First-principles data

PBEsol gives CuAu-ordered AlGaN₂ a hole effective mass (harmonic mean over directions) of 0.511 m₀.